[r2SCAN] tetragonal Cu3Te2 (#113): 450 nm reflectance = 31 %, 550 nm reflectance = 25 %, 633 nm reflectance = 22 %, 650 nm reflectance = 22 %
[r2SCAN] tetragonal AuIn2Mg4 (#139): 450 nm reflectance = 74 %, 550 nm reflectance = 77 %, 633 nm reflectance = 81 %, 650 nm reflectance = 81 %
[r2SCAN] tetragonal Ga3La2Pt4Y (#115): 450 nm reflectance = 45 %, 550 nm reflectance = 48 %, 633 nm reflectance = 50 %, 650 nm reflectance = 51 %
[r2SCAN] CaRu2B2 (I4/mmm): 450 nm reflectance = 37 %, 550 nm reflectance = 37 %, 633 nm reflectance = 39 %, 650 nm reflectance = 40 %
[r2SCAN] tetragonal Al2NbPt9 (#123): 450 nm reflectance = 62 %, 550 nm reflectance = 62 %, 633 nm reflectance = 60 %, 650 nm reflectance = 59 %
[r2SCAN] tetragonal BaLa2Mg3 (#123): 450 nm reflectance = 51 %, 550 nm reflectance = 57 %, 633 nm reflectance = 56 %, 650 nm reflectance = 57 %
[r2SCAN] orthorhombic IrMo2Pt (#47): 450 nm reflectance = 62 %, 550 nm reflectance = 64 %, 633 nm reflectance = 64 %, 650 nm reflectance = 65 %
[r2SCAN] tetragonal AlHf4Rh (#97): 450 nm reflectance = 50 %, 550 nm reflectance = 55 %, 633 nm reflectance = 60 %, 650 nm reflectance = 62 %
[r2SCAN] tetragonal GaIr2SiSr2 (#99): 450 nm reflectance = 35 %, 550 nm reflectance = 42 %, 633 nm reflectance = 51 %, 650 nm reflectance = 53 %
[r2SCAN] VCrMnGa (F-43m): 450 nm reflectance = 56 %, 550 nm reflectance = 50 %, 633 nm reflectance = 49 %, 650 nm reflectance = 50 %
[r2SCAN] La3InGa2 (P4/mmm): 450 nm reflectance = 60 %, 550 nm reflectance = 63 %, 633 nm reflectance = 58 %, 650 nm reflectance = 58 %
[r2SCAN] tetragonal CdSr4Zn (#123): 450 nm reflectance = 42 %, 550 nm reflectance = 73 %, 633 nm reflectance = 73 %, 650 nm reflectance = 73 %
[r2SCAN] La2PdAl2 (C2/m): 450 nm reflectance = 59 %, 550 nm reflectance = 59 %, 633 nm reflectance = 58 %, 650 nm reflectance = 57 %
[r²SCAN+rVV10] As2TeSe6 (C2/m): 450 nm reflectance = 51 %, 550 nm reflectance = 48 %, 633 nm reflectance = 42 %, 650 nm reflectance = 41 %
[r²SCAN+rVV10] Ti2IrSe6 (C2/m): 450 nm reflectance = 36 %, 550 nm reflectance = 39 %, 633 nm reflectance = 35 %, 650 nm reflectance = 34 %
[r2SCAN] tetragonal AsPd8Sc2 (#123): 450 nm reflectance = 60 %, 550 nm reflectance = 58 %, 633 nm reflectance = 58 %, 650 nm reflectance = 56 %